When ZnHgSe₂ (P4₁22) is calculated with r²SCAN, the volume is 28 Å³/atom.
When Be₄RuFe₅Si₆ (I4/mmm) is calculated with r²SCAN, the volume is 10 Å³/atom.